Calculated properties

the reaction Al(CH3)F* → AlF* + CH3* on Mo(110) / rev-vdW-DF2 (remark: this method missed its lab check; no saddle, as the path falls straight to the products) / ΔE$_{max}$ of the proposed path vs. adsorbed reactant: 0.01 eV